DFT results

crystal; symmetry; case; functional; a-axis lattice constant [Å]; unit cell dimension c [Å]; relative change in volume per atom [%]
TiSnO₄; I4̄m2, tetragonal; antimony substituting for tin (Sb_Sn), 1 of 5 replaced; DFT-LDA; 3.833; 10.13; -0.050